Co4In3Mg (P4/mmm, tetragonal) by PBEsol => elastic stiffness coefficient c33 206.0 GPa, elastic stiffness coefficient c44 96.22 GPa, Poisson's ratio (Hill) 0.279, polycrystalline longitudinal sound velocity 5.162 km s⁻¹, shear sound speed (polycrystalline) 2.858 km s⁻¹, elastic Debye temperature θ_D 391.5 K
O6SrTeW (P3, trigonal) by r2SCAN => elastic stiffness coefficient c33 47.83 GPa, elastic stiffness coefficient c44 33.22 GPa, Poisson's ratio (Hill) 0.293, polycrystalline longitudinal sound velocity 3.852 km s⁻¹, shear sound speed (polycrystalline) 2.085 km s⁻¹, elastic Debye temperature θ_D 280.0 K